Task: estimate the r2SCAN+rVV10 result for an adsorbed tantalum cluster of 5 atoms on single-layer MoS2 (unreacted on the surface) (remark: this method missed its lab check; rests on an intact structure that is metastable against reacting with the surface).
Answer: energy of the heaped or upright form less the flat-lying form -1.25 eV

Q: What does PBEsol give for a 2-atom Ir cluster on bare β-Si3N4(0001) (unreacted with the surface) (remark: the same calculation in r2SCAN+rVV10 missed its lab check; the surface is metastable, as it has a lower form)?
A: The energy of the heaped or upright form less the flat-lying form is 4.73 eV.

Q: What does r2SCAN+rVV10 give for a 4-atom Ir cluster on bare wurtzite ZnO(10-10) (unreacted with the surface) (remark: this method missed its lab check; rests on an intact structure that is metastable against reacting with the surface; the flat form isn't level)?
A: The energy of the heaped or upright form less the flat-lying form is 0.29 eV.

Q: What does rev-vdW-DF2 give for an adsorbed rhodium cluster of 6 atoms on single-layer WS2 (unreacted on the surface) (remark: the same calculation in r2SCAN+rVV10 missed its lab check; the program warned about an electronic state; the flat form isn't level)?
A: The energy of the heaped or upright form less the flat-lying form is -0.79 eV.

Task: estimate the r2SCAN+rVV10 result for a 4-atom Sn cluster on bare α-Al2O3(0001) (unreacted with the surface) (remark: this method missed its lab check; the flat form isn't level).
Answer: energy of the heaped or upright form less the flat-lying form 0.53 eV

Q: What does PBEsol give for Mo(110)-supported Au5 cluster (unreacted on the surface) (remark: the same calculation in r2SCAN+rVV10 missed its lab check)?
A: The energy of the heaped or upright form less the flat-lying form is 0.95 eV.

Task: estimate the PBEsol result for a 2-atom Pt cluster on Ru(0001), with a quarter layer of O in hcp hollows (2×2) (unreacted with the surface) (remark: the same calculation in r2SCAN+rVV10 missed its lab check; rests on an intact structure that is metastable against reacting with the surface).
Answer: energy of the heaped or upright form less the flat-lying form 2.38 eV

Task: estimate the PBEsol result for In6 cluster adsorbed on clean ZrN(100) (unreacted on the surface) (remark: the same calculation in r2SCAN+rVV10 missed its lab check).
Answer: energy of the heaped or upright form less the flat-lying form 0.59 eV